First-principles data

## monoclinic AlGa<sub>2</sub>B<sub>5</sub>N<sub>8</sub> in Pm, neutral interstitial lithium, 32-atom supercell, elemental reference states
BEEF-vdW results
remark: doubtful: it includes the strain energy of another functional's geometry
formation energy E<sub>f</sub>: 3.25 eV